Computed values

| formula | symmetry | functional | energy width ΔE of the hyperbolic window [eV] | absorptive part ε2 of the interband dielectric function averaged from 800 to 2500 nm |
|---|---|---|---|---|
| Sc4NiRu2 | R-3m | r²SCAN | 0.00 | 47 |
| Sn4RhMg | I4/mcm | r²SCAN | 0.00 | 42 |
| Zn5Ag5Y2 | Pmmm | r²SCAN | 0.00 | 36 |
| SnInCa2 | P4/mmm | r²SCAN | 0.00 | 23 |